HSE06 on r²SCAN geometries gives an O atom (bonded to 1 In, 1 Ga and 2 Zn; 3.02 Å from the defect) at an O vacancy (charge 0; the missing O was bonded to 1 In and 3 Zn; nearest metals In at 1.6 Å, Zn at 1.8 Å, Zn at 2.2 Å, Zn at 2.6 Å and In at 3.2 Å) in a-InGaZnO$_4$ (remark: such values missed their lab check; a learned potential made the glass; the sign means little, as η is near 1) a ¹⁷O C_Q of 2.57 MHz.
Experimentally, Si (Fd-3m) has a defect level above the valence band of 0.42 eV (for Pt, acceptor, lower of two levels) and a defect level below the conduction band of 0.23 eV (for Pt, acceptor, substitutional). HISS predicts that a platinum substitutional in diamond cubic silicon (space group Fd$\bar{3}$m, cubic) (net magnetization 0 μB (q = 0), 1 μB (q = -1)) (remark: the spin is unsure; this method missed its lab check) has a transition level ε(0/1−) measured from the VBM of 1.03 eV and a transition level ε(0/1−) measured down from the CBM of 0.39 eV.
PBEsol with a finer k-mesh on r²SCAN+rVV10 geometries gives a shorted ferroelectric capacitor of (001)-oriented ZrO$_2$ (space group Pca2_1) with SrO-terminated SrVO$_3$(001) electrodes (8 cation planes thick, cubic perovskite SrVO3 strained to fit the film, abrupt single-domain model, polarization counted from cubic fluorite) (remark: the same calculation in HSE06 missed its lab check; the electrode is strained by up to 6.3%; sensitive to spin) an electron injection barrier at the electrode from which the polarization points away of 1.35 eV, an electron injection barrier at the electrode to which the polarization points of 1.58 eV, a hole injection barrier at the electrode from which the polarization points away of 2.49 eV and a φ$_{Bp}$ at the interface where P points from the film into the electrode of 2.26 eV.
HSE06 gives wurtzite GaN with Ca on 8.33% of the cation sites and Ti on 8.33% of the cation sites (stress-free, one quasi-random Ga40Ca4Ti4N48 cell) (remark: the same calculation in r2SCAN+rVV10 missed its lab check) an optical dielectric constant normal to the c-axis of 5.36 and an optical dielectric constant along the c-axis of 5.55.
r²SCAN predicts that an O atom (neighbours Ga at 1.82 Å (which has 3 O), Zn at 1.97 Å (5 O), In at 2.04 Å (5 O); 3.41 Å from the defect) at an O vacancy holding one H (charge 0; as H on metal; the missing O was bonded to 1 In, 2 Ga and 1 Zn; nearest metals Ga at 1.7 Å, Ga at 1.9 Å, Zn at 1.9 Å, In at 2.6 Å and Ga at 3.2 Å) in amorphous In-Ga-Zn oxide (In:Ga:Zn = 1:3:6) (remark: a learned potential made the glass; this form is never the stable one in HSE06) has an integrated s spin density within the atom's PAW sphere of 0.003 electrons and a p component of the local spin magnetization in the PAW sphere of 0.058 electrons.
LAK on r²SCAN geometries predicts that an O atom (bonded to 3 In; 2.53 Å from the defect) at an O vacancy (charge +2; the missing O was bonded to 4 In; nearest metals In at 2.4 Å, In at 2.6 Å, In at 2.6 Å, In at 2.7 Å and Ga at 3.8 Å) in amorphous In-Ga-Zn oxide (In:Ga:Zn = 3:2:1) (remark: such values missed their lab check; a learned potential made the glass) has a ¹⁷O C_Q of 6.48 MHz.
LDA on r²SCAN geometries predicts that the ISF lying in the (111) plane of zinc(II) sulfide (space group F$\bar{4}$3m, cubic) (at an electron carrier density n$_e$ of 10×10^20 cm^-3) (remark: not checked against measurements) has a fault energy per unit area of 24.7 mJ/m².
HSE06 predicts that In-doped wurtzite AlN with In on 25% of cation sites, confined to alternate (0001) planes (unstrained Al$_{36}$In$_{12}$N$_{48}$ supercell) (remark: this method missed its lab check) has a calculated band-gap energy (counting any defect levels) of 3.3 eV.
HSE06 on r²SCAN geometries gives an In atom (bonded to 6 O; 3.95 Å from the defect) at an O vacancy holding one H (charge +1; as H on metal; the missing O was bonded to 2 In, 1 Ga and 1 Zn; nearest metals In at 2.0 Å, In at 2.2 Å, Ga at 2.3 Å, Zn at 2.9 Å and Ga at 3.3 Å) in amorphous In-Ga-Zn oxide (In:Ga:Zn = 3:1:2) (remark: such values missed their lab check, which had only other elements; a learned potential made the glass) a ¹¹⁵In quadrupolar coupling constant C_Q of 246 MHz.
optB88-vdW//rev-vdW-DF2 predicts that SiBr$_2$CH$_3$ adsorbed on the Si-terminated TiSi(210) surface (b < c < a) (remark: the same calculation in rev-vdW-DF2 missed its lab check) has a ΔE$_{form}$ (ref. CH$_4$(g), SiH$_4$(g), HBr(g), H$_2$(g)) of -3.18 eV.
PBEsol predicts that a free-standing (110) slab, 0.8 nm thick, of cobalt aluminide (space group Pm$\bar{3}$m, cubic) (4 layers of atoms, upper face decorated with ordered chlorine adatoms (8.9 nm⁻²), J ∥ [001], T = 300 K) (remark: not checked against measurements; the adsorbed atoms are so close that they probably repel and overlap) has a Sharvin conductance per unit width of 8.82 G₀/nm, a ballistic conductance per unit cross-sectional area of 0.855 ×10¹⁵ S/m², a ballistic conductance per unit area normalised by its bulk value of 1.76, a relative conductivity σ/σ$_{bulk}$ (constant-τ approximation, same τ for both) of 1.22 and a ballistic conductance ratio G/G$_{clean}$ (same crystallographic direction) of 0.927.
RPBE//rev-vdW-DF2 gives CF$_3$* dissociation to CF$_2$* + F* at the (111) surface of copper an activation barrier relative to the adsorbed reactant of 0.64 eV.
r²SCAN gives an iron interstitial in low quartz (silicon dioxide) (net spin moment: 3 μB for charge -1, 2 μB for charge -2, metastable defect configuration for charge -2) (remark: such values missed their lab check) an E$_{rel}$ (q = -1, from the q = -2 geometry) of 1.16 eV.
CCSD(T)//ωB97X-D3(BJ) predicts that the gas-phase reaction HCl + Si(CH3)(OSiH3)3 → CH4 + SiCl(OSiH3)3 (second reactant: a molecular model of a methyl; surface modeled: a low-k organosilicate) (remark: not checked against measurements) has an enthalpy of reaction at 298 K of -92.8 kJ/mol.
r²SCAN+rVV10 gives Si:Hf$_{0.5}$Zr$_{0.5}$O$_2$ in the non-polar Pbcn phase, 3.12% Si on cation sites (zero pressure, one Zr$_{16}$Hf$_{15}$SiO$_{64}$ SQS) (remark: not checked against measurements) an E − E_Pca2_1 of 69.4 meV per formula unit.
r²SCAN predicts that a surface Ta vacancy on Si/Ta-terminated Ta$_2$Si(101) (CuAl$_2$ structure) (non-reconstructed surface, lowest-γ termination) (remark: not checked against measurements; uses lower magnetic states in which it wasn't relaxed; this ideal face wouldn't be stable in equilibrium) has a Vineyard pre-exponential factor of the jump rate along [$\bar{1}$$\bar{1}$1] of 8.0 THz and a magnitude of the imaginary phonon frequency at the diffusion saddle point, along [$\bar{1}$$\bar{1}$1] of 0.5 THz.
transition-state theory on PBEsol gives an isolated Ru adatom on Ru(0001) with 0.25 ML of Si substituted into the surface layer (remark: not checked against measurements; the added element's arrangement is assumed; the prefactor is assumed, and may be tenfold off) a site-exchange rate per path with a top-layer atom, 25 °C of 2.9e-06 s⁻¹, a site-exchange rate per path with a top-layer atom, 100 °C of 0.013 s⁻¹, a site-exchange rate per path with a top-layer atom, 250 °C of 180 s⁻¹ and a site-exchange rate per path with a top-layer atom, 400 °C of 36000 s⁻¹.
LDA on r²SCAN+rVV10 geometries predicts that a substrate-free ZrO$_2$ film 5 cation layers thick, cut parallel to the (111) plane of the non-polar Pbcn crystal (indexed with a = 5.0 Å, b = 5.6 Å, c = 5.2 Å, 2 × (O → NH) per 48 Å² on each surface) (remark: not checked against measurements; the Pbcn crystal isn't quite a minimum; it may have no barrier to the lower form; only metastable) has an E$_{surf}$ (mean of both faces, relative to the crystal and free NH3 and H2O at 0 K) of 2.2 J/m2, a formation energy relative to bulk monoclinic P21/c and gas-phase NH$_3$ and H$_2$O at 0 K of 870.2 meV per cation and a substitution energy relative to the clean slab, per O replaced by NH, with NH$_3$ as reactant and H$_2$O as by-product (negative if exothermic) of 1.173 eV.
PBEsol + transition-state theory with r²SCAN vibrations predicts that Rh_Si–V_Si defect complex in rhodium silicide (space group Pnma, orthorhombic) (remark: the same calculation in r2SCAN missed its lab check on diffusion in compounds; a lower path may exist) has a lg D of the migrating defect in the [001] direction (c axis), D in cm² s⁻¹, 300 °C of -16.0.
LAK + Boltzmann transport with a constant relaxation time gives Be$_{17}$Nb$_2$ (space group R$\bar{3}$m, rhombohedral) (r2SCAN-relaxed structure) (remark: the same calculation in r2SCAN missed its lab check on Hall coefficients for a constant mean free path) an ordinary low-field Hall coefficient R$_H$ for B ∥ a at 295 K (negative for electrons) of 4.87 ×10⁻¹⁰ m³/C, a normal Hall coefficient at 295 K in a weak magnetic field parallel to c (negative for n-type conduction) of 1.11 ×10⁻¹⁰ m³/C and an ordinary R$_H$ at 295 K (low-field limit, directional average, negative if electron-like) of 3.62 ×10⁻¹⁰ m³/C.
r²SCAN gives P21/m AuAl(010) with a flat, clean surface (primitive surface cell, cell with β = 92°) (remark: not checked against measurements) an interband reflection probability of electrons of 0.17.
HSE06 gives interstitial H near the interface of orthorhombic Hf0.5Zr0.5O2(100) on amorphous Al2O3 (2.5 Å into the amorphous Al2O3 from interface 2, bonded to 1 O at charge +1, bonded to 2 Al at charge -1) (remark: one site in one model; this method missed its lab check) an E(+1/-1) − E$_v$, orthorhombic Hf$_{0.5}$Zr$_{0.5}$O$_2$ of 3.94 eV, a transition level below conduction band of orthorhombic Hf0.5Zr0.5O2 (+1/-1) of 1.62 eV, a (+1/-1) charge transition level above the a-Al$_2$O$_3$ VBM of 3.56 eV and an E$_{CBM}$(a-Al$_2$O$_3$) − ε(+1/-1) of 1.88 eV.
CCSD(T)//ωB97X-D3(BJ) gives the gas-phase dissociative ionization e⁻ + InMe2(vinyl) → InMe2⁺ + C2H3 + 2 e⁻ (remark: not checked against measurements) a thermochemical onset at 0 K of 8.96 eV.
LAK gives N on O's site in a stack of monoclinic HfO$_2$(010) between Mo(110) electrodes (monoclinic HfO$_2$ region, 9.7 Å away from the last atomic plane of the electrode at interface 1, bonded to 3×Hf, 9.4×10¹³ cm⁻²) (remark: one site in one model) a charge state at the electrode Fermi level of -1 e, a number of electrons transferred from the defect to the electrode (Bader) of -0.25 and a q$_B$(N), the net Bader charge of -1.72 e.
B2GP-PLYP-D3(BJ)//ωB97X-D3(BJ) gives the gas-phase dissociative ionization e⁻ + Se(OMe)2 → Se(OMe) + OCH3⁺ (rearranged) + 2 e⁻ (remark: not checked against measurements) a thermochemical onset at 0 K of 9.58 eV.
r²SCAN gives an O atom (neighbours Zn at 1.93 Å (which has 2 O), Zn at 2.05 Å (4 O), In at 2.14 Å (5 O), In at 2.15 Å (5 O); 3.14 Å from the defect) at an O vacancy (charge 0; the missing O was bonded to 1 In and 3 Zn; nearest metals Zn at 1.5 Å, Zn at 1.7 Å, Zn at 1.8 Å, In at 2.3 Å and Zn at 3.3 Å) in amorphous In-Ga-Zn oxide (In:Ga:Zn = 1:1:4) (remark: such values missed their lab check; a learned potential made the glass) a ¹⁷O C_Q of -3.13 MHz and an electric-field-gradient (EFG) asymmetry η of 0.57.
HSE06 on r²SCAN geometries predicts that tungsten-doped R3m InGaZnO$_4$ with a dopant concentration of 1.4×10²¹ cm⁻³ (11.1% of the gallium sites) (Ga and Zn on separate crystal planes, periodically arranged neutral dopants, cell fixed to the undoped r2SCAN one, site point group m, spin-orbit interaction omitted) (remark: not checked against measurements; another form is close in energy, and other methods may prefer it) has a mean energy of the majority-spin W d level in the conduction band (above the valence band edge) of 5.10 eV, a bottom of the majority-spin W d level in the conduction band (above the valence band edge) of 5.01 eV, a top of the majority-spin W d level in the conduction band (above the valence band edge) of 5.17 eV, a filling of the majority-spin W d level in the conduction band of 0.0 % and a share on W of the majority-spin W d level in the conduction band of 64 %.
ωB97X-D3(BJ) predicts that gaseous PCl2(OEt)⁺ (doublet, cation of: dichloro(ethoxy)phosphine) has a shortest P–Cl bond length (central atom to ligand) of 1.946 angstrom, a center-to-ligand d$_{max}$(P–Cl) of 1.962 angstrom, a r(P-O) of 1.537 angstrom, an angle Cl-P-Cl of 111 deg, a smallest Cl–P–O bond angle of 108 deg and a widest angle at phosphorus between P–Cl and P–O bonds of 112 deg.
HSE06 on r²SCAN+rVV10 geometries gives Ge-alloyed polar Pca2₁ Hf$_{0.5}$Zr$_{0.5}$O$_2$ with Ge on 6.25% of cation sites ((001)-oriented film at +2% epitaxial strain, biaxial, one Hf$_{15}$Zr$_{15}$Ge$_2$O$_{64}$ special quasirandom structure, uniform switching in which polar layers become spacers and vice versa) a calculated band-gap energy (at the transition state) of 5.6 eV.
r²SCAN predicts that the (31$\bar{4}$1) TB in TiB$_2$ (AlB$_2$ structure) has a minimum B–B separation of 1.69 angstrom, a nearest-neighbor B-Ti distance (shortest) of 2.17 angstrom and a minimum Ti–Ti separation of 2.35 angstrom.
transition-state theory with Eckart tunneling on ωB97M-V//ωB97X-D3(BJ) gives the gas-phase oxidative addition IrH(CO)3 + HCl → IrH2Cl(CO)3 (remark: this method missed its lab check on rates; may be far slower at low pressure) a log10 of the per-collision reaction probability at 100 °C in the high-pressure limit of -9.4, a log10 of the per-collision reaction probability at 200 °C in the high-pressure limit of -8.2, a log10 of the per-collision reaction probability at 300 °C in the high-pressure limit of -7.5 and a log10 of the per-collision reaction probability at 400 °C in the high-pressure limit of -6.9.
scalar-relativistic CCSD(T) gives the isolated neutral Cr–Ni diatomic system (lowest-energy state found, classical scattering from the repulsive branch, as a function of c.m. collision energy) (remark: not checked against measurements; less sure, as one determinant describes the pair poorly) a momentum transfer cross-section σ$_{mt}$ at a collision energy of 100 eV of 3.04 Å², a momentum transfer cross-section σ$_{mt}$ at a collision energy of 300 eV of 1.89 Å², a momentum transfer cross-section σ$_{mt}$ at a collision energy of 1000 eV of 1.02 Å² and a momentum transfer cross-section σ$_{mt}$ at a collision energy of 3000 eV of 0.541 Å².